Calculated properties

## tetragonal MoCo3Ni3 in P4mm, tetragonal
r2SCAN results
ΔEf: 0.0 eV per atom

## orthorhombic Y9C in C2221, orthorhombic
r2SCAN results
ΔEf: -0.1 eV per atom

## monoclinic Ta3C in C2/m, monoclinic
r2SCAN results
ΔEf: -0.5 eV per atom

## triclinic GeVO4 in P-1, triclinic
r2SCAN+U results
ΔEf: -2.1 eV per atom